Q: What does r2SCAN+rVV10 give for the band of the symmetric C-H stretch of CH3 bonded to N (the higher in wavenumber of 2 such; one mode per cell) at the reacting site after the step Hf(NEtMe)4 → Hf(NEtMe)3* + NEtMe* on bare Si(100), with buckled dimers (p(2×2)) (1.2 nm² cell) (remark: not checked against measurements; this method's intensities are noisy on Si and Ge, and weak ones by twofold or more; the product may have lower forms)?
A: The infrared band strength per cell for out-of-plane polarisation is 0.1 km/mol.

Task: estimate the r2SCAN+rVV10 result for the band of the symmetric C-H stretch of CH3 bonded to C (mixed with the symmetric C-H stretch of CH2 bonded to two C; one mode per cell) at the reacting site after the step O-H* + Si(nPr)Cl3 → O-Si(nPr)Cl2* + HCl on α-cristobalite SiO<sub>2</sub>(101) slab bearing 4.9 single silanols (≡Si-OH) per square nanometer of surface (1.6 nm² per periodic cell) (remark: not checked against measurements; the product may have lower forms).
Answer: infrared band strength per cell for out-of-plane polarisation 0.6 km/mol